Computed values

formula & system & method & remark & maximum total ionisation cross section by electron impact [Å²] & E(σ$_{max}$) for electron-impact ionization [eV] \\
\hline
gaseous Ru(EtCp)2 & name: bis(ethylcyclopentadienyl)ruthenium & binary-encounter-Bethe (BEB) theory on Hartree-Fock orbitals with an ωB97M-V threshold & not checked against measurements; Hartree-Fock's electronic state may differ from DFT's & 37.7 & 74 \\
gaseous ZnFCl & name: chlorofluorozinc & binary-encounter-Bethe (BEB) theory on Hartree-Fock orbitals with an ωB97M-V threshold & not checked against measurements & 6.55 & 90 \\